Simulation summary

DFT (r2SCAN) gives LiLa2ReO6 (space group P21/c) a net spin moment of 0.00 μB/atom.
r2SCAN+U gives LaBi₃Ni₄O₁₂ (space group P1, #1) a calculated smallest direct gap of 1.01 eV.
DFT (r2SCAN) predicts that the MnTl₃ (001) surface (space group P4₂/mnm, #136) has a work function φ of 3.85 eV.
hybrid DFT (HSE06) predicts that stannite-type Cu₂CdSnSe₄ has a calculated electronic band gap of 0.61 eV. Experimentally, it has a band gap of 0.89 eV (tetragonal).